Calculated properties

Compound; Space group; System; Theory; Result
orthorhombic B4 Fe1 Sc1; Pbam, #55; r2SCAN structure, axes c < a < b; DFT-PBEsol; ballistic conductance per unit area across the (111) plane 0.352 ×10¹⁵ S/m²
hexagonal Ba1 Pb1 Zn1; P6_3/mmc, #194; r2SCAN structure; LAK; "ballistic conductance per unit area across the (0001) plane 0.0333 ×10¹⁵ S/m²; ballistic conductance per unit area across the (10-10) plane 0.0611 ×10¹⁵ S/m²; ballistic conductance per unit area across the (11-20) plane 0.0617 ×10¹⁵ S/m²; ballistic conductance per unit area across the (10-11) plane 0.0584 ×10¹⁵ S/m²"
cubic As1 Ni1 Se1; P2_13, #198; r2SCAN structure; DFT-PBEsol; "ballistic conductance per unit area across the (001) plane 0.497 ×10¹⁵ S/m²; ballistic conductance per unit area across the (110) plane 0.453 ×10¹⁵ S/m²; ballistic conductance per unit area across the (111) plane 0.461 ×10¹⁵ S/m²"
orthorhombic La1 Sn1; Cmcm, #63; r2SCAN structure, axes c < a < b; r2SCAN+SOC; "ballistic conductance per unit area across the (001) plane 0.518 ×10¹⁵ S/m²; ballistic conductance per unit area across the (100) plane 0.150 ×10¹⁵ S/m²; ballistic conductance per unit area across the (010) plane 0.244 ×10¹⁵ S/m²; ballistic conductance per unit area across the (110) plane 0.164 ×10¹⁵ S/m²; ballistic conductance per unit area across the (101) plane 0.389 ×10¹⁵ S/m²; ballistic conductance per unit area across the (011) plane 0.489 ×10¹⁵ S/m²"